Simulation summary

Within r²SCAN+U, tetragonal Cu2YbSr2O4Cl2 in #139 is found to have a total DOS at the Fermi energy calculated with SOC of 0.52 per eV per atom.